DFT results

FePt₂Ni (space group P4/mmm), +1% (001) biaxial strain; DFT (PBEsol); net moment 1.18 μB/atom
manganese tungstate (space group P1̄), fixed CuWO₄ cell; HISS; net moment 0.83 μB/atom
FeCl4 (space group Cmmm); rVV10; net moment 0.00 μB/atom
FePt4Ni4 (space group I4/mmm); BEEF-vdW; net moment 0.79 μB/atom
InCoF6 (space group R-3); DFT-LDA; net moment 0.50 μB/atom
ReFeB₂ (space group Amm2); WC; net moment 0.39 μB/atom
MgMn₂O₃ (space group Immm), fixed MgCu₂O₃ cell; DFT-LDA; net moment 1.56 μB/atom
Fe₃Cu (space group P6₃/mmc); HSE06 hybrid DFT; net moment 2.30 μB/atom
Mn2FePb (space group F-43m); rMGGAC (remark: not the ground state; doubtful); net moment 0.46 μB/atom
Fe₃Co₄Ge (space group P4/mmm), 4 GPa; PBEsol+SOC; net moment 1.79 μB/atom
FePd₂Cu (space group P4/mmm), -0.75% axial strain in the [001] direction; rev-vdW-DF2; net moment 0.87 μB/atom
Ca₂MnO₃ (space group P3̄m1); PBEsol0; net moment 0.83 μB/atom
RuPdNi₂ (space group P4/mmm), fixed MnPdNi₂ cell; HISS; net moment 1.28 μB/atom
B2 MnPd (space group Pm3̄m), +2% (110) biaxial strain; mBEEF (remark: not the ground state); net moment 2.34 μB/atom
Ni₂Li (space group P3̄m1); r2SCAN+rVV10 (remark: doubtful); net moment 0.38 μB/atom
ErMnIr₄ (space group F4̄3m); DFT (PBEsol) (remark: not the ground state); net moment 1.29 μB/atom